Computed values

formula	space group	case	theory	remark	result
tetragonal BaSrTa2O6	P4/mmm	under uniaxial strain of -1.6% in the [100] direction	PBEsol	-	calculated band gap 0.00 eV
HfPtSSe3	-	2D sheet	r²SCAN	doubtful	electron affinity 4.94 eV